First-principles data

Compound & Space group & Case & Functional & Remark & Surface energy σ [J/m2] \\
\hline
Pt2Cu & P63/mmc & (0001) surface, 13.2 Å film & PBEsol+SOC & doubtful: it includes the strain energy of another functional's geometry & 1.34 \\
Ba2AuSe & Pmmn & (001) surface, 9.4 Å film & r2SCAN meta-GGA & - & 0.58 \\
orthorhombic CuAu3Mg2(010) slab & Cmmm & thickness t = 6.7 Å & r2SCAN meta-GGA & - & 0.97 \\
hexagonal RhScAs(10-10) slab & P-62m & thickness t = 22.7 Å & HSE06 hybrid DFT & doubtful: it includes the strain energy of another functional's geometry & 1.67 \\
Pd2Au5Ag2 & C2/m & (100) surface, 8.5 Å film & DFT (PBEsol) & - & 1.49 \\
tetragonal Zn4AuCa5(110) slab & P4/mmm & thickness t = 7.6 Å & SG4 & doubtful: it includes the strain energy of another functional's geometry & 0.78 \\
Au3Cu & I4/mmm & (100) surface, 9.9 Å film & DFT (PBEsol) & - & 1.30 \\
orthorhombic OsPuB4(010) slab & Cmmm & thickness t = 14.1 Å & HSE06 hybrid DFT & not the ground state; doubtful: it includes the strain energy of another functional's geometry & 2.75 \\
Sc2Rh6B & Fm-3m & (111) surface, 13.7 Å film & MACE-MPA-0 (machine-learned potential) & - & 2.00 \\
tetragonal Al2Cu4TiSc(110) slab & I41/amd & thickness t = 6.4 Å & DFT (PBEsol) & - & 1.84 \\
trigonal SrSbAsO6(11-20) slab & P312 & thickness t = 5.1 Å & PBEsol+D3(BJ) & doubtful: it includes the strain energy of another functional's geometry & 1.17 \\
tetragonal Zn2Au3Ti(110) slab & P4/mmm & thickness t = 4.3 Å & r2SCAN+D3(BJ)-ATM & - & 1.27 \\
tetragonal Zn4YSr3(110) slab & P4/mmm & thickness t = 13.2 Å & HISS & doubtful: it includes the strain energy of another functional's geometry & 0.65 \\
tetragonal TaHfVO6(100) slab & P42nm & thickness t = 9.5 Å & HSE06 hybrid DFT & - & 1.24 \\
Ta6Nb5 & C2/m & (001) surface, 12.4 Å film & DFT (PBEsol) & - & 2.87 \\
hexagonal Al2Ti(10-10) slab & P63/mmc & thickness t = 13.2 Å & DFT (PBEsol) & - & 1.67 \\